DFT results

crystal  space group  method  remark  theoretical smallest direct gap [eV]
In2TeMoO8  Cmmm  r2SCAN+D3(BJ)-ATM  doubtful: the cell's symmetry or starting geometry may have kept it from a lower structure  0.374